Computed values

Crystal, Space group, Method, Remark, Heat of formation [eV/atom]
monoclinic ordered Ba0.5Ca0.5TiO3, Cm, PBEsol, doubtful: it relaxed to a cell whose proportions differ from the given one's by over 8%, -3.18
Hg3ZnS2Se2, P3m1, PBEsol, -, -0.28